HISS gives a •C≡C3 dangling-bond defect centered on a top-layer Si site near the SiO$_2$/4H-SiC{0001} interface (model 4) (0.9 Å into the 4H-SiC from interface 1, the Si face, (0001), of 4H-SiC against SiO2, total charge -1, reaction: C-H + H in a bond of the channel → bare C + H2) (remark: one path at one site in one model; the bonds that change differ from those named; the same calculation in HSE06 missed its lab check) a forward energy barrier of 1.97 eV, a reverse energy barrier of 0.47 eV and an energy of the final state relative to the initial state of 1.51 eV.
HSE06 predicts that defect-free O site near the all-amorphous interface of HfO$_2$ on InGaZn$_4$O$_7$ (1.0 Å into the amorphous HfO2 from interface 1, total charge +1, reaction: O-H → H on another O, sought towards the channel's middle) (remark: one path at one site in one model; not checked against measurements) has a forward energy barrier of 0.26 eV, a reverse energy barrier of 0.34 eV and an energy of the final state relative to the initial state of -0.08 eV.